Calculated properties

Within HSE06, a K_In center in GaInO4Zn (R3m) is found to have an off-centre displacement of the K atom at charge 0 of 0.22 angstrom.
Within r2SCAN ΔSCF on r2SCAN+rVV10 geometries, a C atom (in a molecule with no bond to the surface; bonded to 3 H and C; 3.5 Å above the adsorbate-free surface's top heavy atom; one of 2 alike) of intact adsorbed (3-aminopropyl)triethoxysilane on CH3-functionalized a-SiO2 with 4.1 Si-CH3 sites per nm² (adsorbed at a surface density of 0.69 × 10¹⁴ per cm²) (remark: not checked against measurements; one small patch, and a learned potential made the glass) is found to have a core-level C 1s binding-energy shift (relative to C bonded to 3 H and C in gaseous APTES) of -0.20 eV and an initial-state part of the C 1s shift (relative to C bonded to 3 H and C in gaseous APTES) of 0.28 eV.